First-principles data

1. CNH₆F (R3m), +1.5% equibiaxial strain in (0001), other strain components zero: DD-r2SCANH calculated Eg^dir 11.79 eV
2. sodium palladium hydride (Na₂PdH₆) (Fm3̄m), uniaxial strain ε = +3% along [001]: HSE calculated Eg^dir 4.622 eV
3. La₂OSe₂ (Ibam): AM05 calculated Eg^dir 0.982 eV
4. chalcopyrite CuGaSe₂, +1% equibiaxial strain in (100), other strain components zero: HSE calculated Eg^dir 1.283 eV, strain-induced change in total energy 1.988 meV per atom, average of the two in-plane principal stresses (tension taken as positive) 1.389 GPa [experiment: unstrained CuGaSe2 (chalcopyrite, I-42d): band gap 1.7 eV (direct)]